Q³ α-cristobalite SiO2(101) surface (4.9 SiOH nm⁻²), band of the Si-O stretch of OH bonded to Si (mixed with the motion of the slab's own bonds; 2 modes per cell) at the reacting site after the step O-HfCl3* + tBuOH → O-HfCl2(OtBu)* + HCl (earlier: HfCl4 binds at O-H and loses Cl as HCl), 1.6 nm² cell | r2SCAN+rVV10 (remark: such values missed their lab check in r2SCAN+rVV10; the product may have lower forms) | intensity-weighted average harmonic wavenumber: 968 cm-1 | harmonic wavenumber after deuteration (H → D): 961 cm-1
ferroelectric orthorhombic HfO2, complex of hafnium-site scandium and an interstitial hydrogen atom, charge -2, C1 symmetry, local vibrational mode: the 3rd highest of 3 | RPBE at r2SCAN's lattice | harmonic wavenumber ν̃: 1065 cm-1